Calculated properties

1. Tl2Ga2Se3Te (R3m), +0.8% biaxial strain in the (0001) plane: PET-OMat-S+D3(BJ) (machine-learned potential) total energy per atom referenced to zero strain 0.820 meV/atom, ⟨σ∥⟩ (tension positive) 0.576 GPa
2. RbScC2S5O (P1): DFT (r2SCAN) hole effective mass (harmonic mean over directions) 1.420 m_e, largest normal-mode wavenumber at the simulation cell's Brillouin-zone center 1369 1/cm